First-principles data

Q: What does DFT (r2SCAN) give for CsPd₅As₃ (space group Cmcm)?
A: The density is 8.26 g/cm³, the energy above competing phases is 23 meV/atom, the cohesive energy is 3.77 eV/atom and the states at Fermi level is 0.47 per eV per atom.